Computed values

Task: estimate the DFT-PBE result for a neutral P interstitial in Al5PAs4 [R3m] (30-atom cell, from the pure elements).
Answer: formation energy 2.60 eV

Q: What does vdW-DF-C09 give for a (11-20)-oriented surface of trigonal GeMgN2 [P3m1] (t_film = 9.6 Å) (remark: doubtful: it includes the strain energy of another functional's geometry)?
A: The surface energy is 1.41 J/m2.

Q: What does DFT-PBE give for Ga2Al3As3Sb2 [Cm]?
A: The lattice constant a is 21.85 Å, the lattice constant b is 4.206 Å, the lattice constant c is 5.913 Å, the density is 4.370 g/cm³, the mean distance to the nearest neighbour is 2.521 Å and the β of the conventional cell is 105.6 °.

Q: What does DFT-PBE give for the point defect Ga_Si (site 2 of 2) in tetragonal ordered Ge0.5Si2.5N4 [I-4] (1/10 substitution)?
A: The substitution energy is 3.01 eV.

Q: What does DFT-r2SCAN give for the neutral point defect Va_As (site 4 of 4) in trigonal ordered Ga0.75Al0.25As [P3m1] (32 atoms/cell) (remark: doubtful: the moment doesn't fit the electron count, so bands are partly filled on this k-mesh)?
A: The net spin moment of the cell is 0.556 μB and the largest spin moment on one atom is 0.091 μB.

Q: What does DFT-r2SCAN give for P substituting for Se (site 2 of 2) in Cd2SSe [R3m] (12.5% P)?
A: The lattice constant a is 4.221 Å, the lattice constant c is 41.87 Å, the mean distance from the doped site to its 4 nearest neighbours is 2.521 Å and the change in volume per atom is -0.798 %.

Q: What does PBE+D2 give for a free-standing 2D crystal of rhombohedral ClNZr [R-3m] (number of layers: 2)?
A: The electron affinity is 4.77 eV.

Task: estimate the DFT-PBE result for Zr substituting for Ti (next to 4 C and 2 N) in Ti2CN [P4/mmm] (1 in 16).
Answer: substitution energy 0.63 eV

Task: estimate the DFT (LDA) result for tetragonal GeMg4O8Zr [I-4] (remark: doubtful).
Answer: hole mass (harmonic mean over directions) 2.343 m_e

Q: What does DFT-PBE give for a (0 1 0)-oriented surface of monoclinic N2OTi2 [Cc] (t_film = 7.7 Å)?
A: The calculated smallest direct gap is 1.770 eV.

Q: What does DFT-HSE06 give for a (1 1 0)-oriented surface of chalcopyrite AlCuTe2 (t_film = 6.4 Å)?
A: The electron affinity is 4.90 eV.

Task: estimate the PBE+D3(BJ) result for the neutral point defect Ga_Se (site 2 of 2) in trigonal ordered GaSe0.5S0.5 [P3m1] (32-atom supercell, referenced to the pure elements).
Answer: formation energy 3.12 eV